Computed values

With r²SCAN, we obtain for an In atom (neighbours O at 2.04, 2.11, 2.16 and 2.24 Å; H at 1.78 Å; nearest metal In at 3.09 Å; 1.78 Å from the defect) at interstitial H (charge -1; as H on metal; nearest metals In at 1.8 Å, Ga at 1.9 Å, Ga at 2.5 Å, Ga at 2.8 Å and In at 3.8 Å) in amorphous InGaZnO4 (cooled at 3 K/ps) (remark: not checked against measurements; a learned potential made the glass; usually not the lowest form at this charge; includes a lasting rearrangement of the glass; without the cell's charged background, about 0.2 eV higher per unit of positive charge; with the core hole its sign may differ) an initial-state chemical shift of the In 1s binding energy from its mean in the defect-free film of 0.05 eV and an In 1s binding energy shift in the initial-state approximation, relative to the same atom without the defect of -0.23 eV.